According to SevenNet-0 (machine-learned potential), PtNi3Ge2Si2 in Pm has a shear modulus (Hill average) of 31.16 GPa and a Young's modulus (Hill average) of 87.27 GPa.
At the GGA-PBEsol level, Sn3SiO8 in R-3 shows a shear modulus (Hill average) of 116.8 GPa, a Young's modulus (Hill average) of 300.5 GPa, an elastic constant C11 of 417.3 GPa, an elastic constant C12 of 174.8 GPa and an elastic constant C13 of 117.5 GPa.
According to PET-OMat-S (machine-learned potential), InGaAlP3 in Imm2 has a shear modulus (Hill average) of 40.70 GPa, a Young's modulus (Hill average) of 102.7 GPa, a Poisson's ratio (Hill average) of 0.262, a Vickers hardness (empirical estimate) of 6.146 GPa, a longitudinal speed of sound in a polycrystal of 5.813 km/s and a transverse speed of sound in a polycrystal of 3.303 km/s.
According to GGA-PBEsol, In2Al2As3P in Pm has a shear modulus (Hill average) of 33.95 GPa, a Young's modulus (Hill average) of 87.01 GPa, a Poisson's ratio (Hill average) of 0.281, a Vickers hardness (empirical estimate) of 5.126 GPa and a longitudinal speed of sound in a polycrystal of 4.953 km/s.
According to PET-OMAD-S (machine-learned potential), LuIn3 in Pm-3m has a shear modulus (Hill average) of 19.61 GPa, a Young's modulus (Hill average) of 53.29 GPa, an elastic constant C11 of 80.60 GPa, an elastic constant C12 of 53.88 GPa, an elastic constant C44 of 25.37 GPa and a Poisson's ratio (Hill average) of 0.358.
At the SevenNet-l3i5 (machine-learned potential) level, Ga2Al3N5 in R3m shows a shear modulus (Hill average) of 102.6 GPa, a Young's modulus (Hill average) of 259.8 GPa, an elastic constant C11 of 359.4 GPa, an elastic constant C12 of 114.9 GPa, an elastic constant C13 of 81.00 GPa and an elastic constant C33 of 389.4 GPa.
At the GGA-PBEsol level, Al3NAs2 in I-4m2 shows a shear modulus (Hill average) of 46.81 GPa, a Young's modulus (Hill average) of 120.7 GPa, an elastic constant C11 of 179.0 GPa, an elastic constant C12 of 55.77 GPa and an elastic constant C13 of 72.82 GPa.
According to DFT-LDA, GaBP2 in P-6m2 has a shear modulus (Hill average) of 28.81 GPa, a Young's modulus (Hill average) of 73.87 GPa, an elastic constant C11 of 267.0 GPa, an elastic constant C12 of 132.5 GPa, an elastic constant C13 of 3.57 GPa and an elastic constant C33 of 21.60 GPa.
According to GGA-PBEsol, normal spinel Mg2TiO4 has a shear modulus (Hill average) of 82.32 GPa, a Young's modulus (Hill average) of 210.8 GPa, an elastic constant C11 of 251.9 GPa, an elastic constant C12 of 114.0 GPa and an elastic constant C44 of 92.69 GPa.
At the PET-OMAD-S+D3(BJ) (machine-learned potential) level, anduoite (RuAs2) shows a shear modulus (Hill average) of 106.0 GPa and a Young's modulus (Hill average) of 261.3 GPa.
According to PET-OMAD-S (machine-learned potential), Pb2Si in Imm2 has a shear modulus (Hill average) of 13.36 GPa, a Young's modulus (Hill average) of 35.80 GPa, a Poisson's ratio (Hill average) of 0.340, a longitudinal speed of sound in a polycrystal of 2.732 km/s, a transverse speed of sound in a polycrystal of 1.345 km/s and an elastic Debye temperature of 139.9 K.
According to SevenNet-l3i5 (machine-learned potential), CaSnZn2O4 in C2/m has a shear modulus (Hill average) of 24.77 GPa and a Young's modulus (Hill average) of 67.53 GPa.
At the MACE-MPA-0 (machine-learned potential) level, ScNbO2 in R-3m shows a shear modulus (Hill average) of 95.82 GPa, a Young's modulus (Hill average) of 257.0 GPa, an elastic constant C11 of 376.7 GPa, an elastic constant C12 of 204.5 GPa, an elastic constant C13 of 216.9 GPa and an elastic constant C33 of 402.4 GPa.
According to PET-OMat-S+D3(BJ) (machine-learned potential), HgBe3S3Se in P3m1 has a shear modulus (Hill average) of 42.53 GPa, a Young's modulus (Hill average) of 108.1 GPa, an elastic constant C11 of 126.0 GPa, an elastic constant C12 of 47.53 GPa, an elastic constant C13 of 44.02 GPa and an elastic constant C33 of 194.3 GPa.
According to PET-MAD-S 1.6 (machine-learned potential), LaSnPb2 in P4/mmm has a shear modulus (Hill average) of 14.76 GPa, a Young's modulus (Hill average) of 39.59 GPa, an elastic constant C11 of 59.20 GPa, an elastic constant C12 of 46.88 GPa, an elastic constant C13 of 28.48 GPa and an elastic constant C33 of 53.39 GPa.
According to vdW-DF-C09, cubic ZnSe has a shear modulus (Hill average) of 21.05 GPa, a Young's modulus (Hill average) of 57.17 GPa, an elastic constant C11 of 84.49 GPa and an elastic constant C44 of 29.00 GPa. Measurements on it find a shear modulus of 29.1 GPa, a Young's modulus of 67.2 GPa (polycrystal, 298 K, chemical vapour deposited), a C11 of 81 GPa (cubic ZnS structure) and a C44 of 44 GPa (cubic, 293 K).
At the PET-OMat-S (machine-learned potential) level, LaNi3Pb2 in P6/mmm shows a shear modulus (Hill average) of 33.11 GPa, a Young's modulus (Hill average) of 88.02 GPa, an elastic constant C11 of 117.4 GPa, an elastic constant C12 of 58.33 GPa, an elastic constant C13 of 65.78 GPa and an elastic constant C33 of 173.1 GPa.
At the GFN1-xTB (tight binding) level, Al3P2As in Imm2 shows a shear modulus (Hill average) of 35.39 GPa, a Young's modulus (Hill average) of 90.76 GPa, a Poisson's ratio (Hill average) of 0.282, a Vickers hardness (empirical estimate) of 5.344 GPa, a longitudinal speed of sound in a polycrystal of 6.438 km/s and a transverse speed of sound in a polycrystal of 3.546 km/s.
At the AM05 level, wurtzite SiGe in P63mc shows a shear modulus (Hill average) of 55.92 GPa, a Young's modulus (Hill average) of 136.0 GPa and an energy relative to the zinc blende structure of 11.27 meV/atom.
At the DFT-LDA level, MgZnSe2 in R-3m (remark: doubtful: the cell is unstable against strain in DFT) shows a shear modulus (Hill average) of 47.02 GPa, a Young's modulus (Hill average) of 117.6 GPa, a Poisson's ratio (Hill average) of 0.251, a longitudinal speed of sound in a polycrystal of 5.126 km/s, a transverse speed of sound in a polycrystal of 2.957 km/s and an elastic Debye temperature of 365.5 K.
At the SevenNet-0+D3(BJ) (machine-learned potential) level, Ca3Ga2O5Cl2 in I4/mmm shows a shear modulus (Hill average) of 37.44 GPa, a Young's modulus (Hill average) of 97.60 GPa, an elastic constant C11 of 147.9 GPa, an elastic constant C12 of 122.2 GPa, an elastic constant C13 of 49.32 GPa and an elastic constant C33 of 84.68 GPa.
According to MACE-MPA-0 (machine-learned potential), LaIn2BO6 in R32 has a shear modulus (Hill average) of 17.92 GPa, a Young's modulus (Hill average) of 50.64 GPa, an elastic constant C11 of 144.4 GPa, an elastic constant C12 of 117.3 GPa, an elastic constant C13 of 57.18 GPa and an elastic constant C33 of 137.6 GPa.
According to MACE-MPA-0 (machine-learned potential), HfSnGeSiS8 in P2 has a shear modulus (Hill average) of 13.06 GPa and a Young's modulus (Hill average) of 34.26 GPa.
At the MACE-MPA-0 (machine-learned potential) level, Ca2Zn3O5 in R3m shows a shear modulus (Hill average) of 19.30 GPa, a Young's modulus (Hill average) of 54.17 GPa, an elastic constant C11 of 138.9 GPa, an elastic constant C12 of 77.11 GPa, an elastic constant C13 of 62.35 GPa and an elastic constant C33 of 160.8 GPa.
According to SevenNet-0 (machine-learned potential), LiFeHfO4 in I-4m2 has a shear modulus (Hill average) of 55.78 GPa, a Young's modulus (Hill average) of 146.7 GPa, a highest zone-centre vibration of the computed cell of 760.4 cm⁻¹, a Poisson's ratio (Hill average) of 0.315, a longitudinal speed of sound in a polycrystal of 5.780 km/s and a transverse speed of sound in a polycrystal of 3.002 km/s.
At the DFT-LDA level, zinc-blende CdS in F-43m shows a shear modulus (Hill average) of 17.90 GPa, a Young's modulus (Hill average) of 49.80 GPa, an energy relative to the wurtzite structure of -1.78 meV/atom, a Poisson's ratio (Hill average) of 0.391 and a longitudinal speed of sound in a polycrystal of 4.441 km/s. As measured, CdS (P63mc) has a Young's modulus of 45 GPa and a longitudinal speed of sound of 4.5 km/s (single crystal, 300 K, piezoelectrically active mode). As measured, CdS (hexagonal, P63mc) has a shear modulus of 15 GPa (293 K, polycrystal average from single-crystal data) and a Poisson's ratio of 0.38 (polycrystal, 293 K).
According to PET-OMat-S (machine-learned potential), NbMo3Si3Ge in Pm has a shear modulus (Hill average) of 75.48 GPa and a Young's modulus (Hill average) of 199.1 GPa.
At the PET-OMat-S+D3(BJ) (machine-learned potential) level, AlBNAs in P-6m2 shows a shear modulus (Hill average) of 37.85 GPa, a Young's modulus (Hill average) of 98.39 GPa, an elastic constant C11 of 394.6 GPa, an elastic constant C12 of 155.5 GPa, an elastic constant C13 of 11.76 GPa and an elastic constant C33 of 34.20 GPa.
According to PET-OMAD-S (machine-learned potential), LiCuB2C2 in Imm2 has a shear modulus (Hill average) of 79.05 GPa, a Young's modulus (Hill average) of 204.0 GPa, a Poisson's ratio (Hill average) of 0.290, a longitudinal speed of sound in a polycrystal of 8.212 km/s, a transverse speed of sound in a polycrystal of 4.465 km/s and an elastic Debye temperature of 738.3 K.
According to EAM (force field), Co9Cu5 in P3m1 has a shear modulus (Hill average) of 61.73 GPa, a Young's modulus (Hill average) of 163.3 GPa, an elastic constant C11 of 243.2 GPa, an elastic constant C12 of 131.4 GPa, an elastic constant C13 of 86.17 GPa and an elastic constant C33 of 289.5 GPa.
At the r²SCAN level, ZrSiC2 in P3m1 shows a shear modulus (Hill average) of 36.40 GPa, a Young's modulus (Hill average) of 101.8 GPa, an elastic constant C11 of 284.3 GPa, an elastic constant C12 of 95.31 GPa and an elastic constant C13 of 101.3 GPa.
According to MACE-MPA-0+D3(BJ) (machine-learned potential), wurtzite InP has a shear modulus (Hill average) of 27.95 GPa, a Young's modulus (Hill average) of 73.80 GPa, an elastic constant C11 of 109.0 GPa, an elastic constant C12 of 59.97 GPa, an elastic constant C13 of 39.42 GPa and an elastic constant C33 of 119.7 GPa. Experiment gives InP (F-43m) a shear modulus of 34 GPa and a Young's modulus of 89 GPa.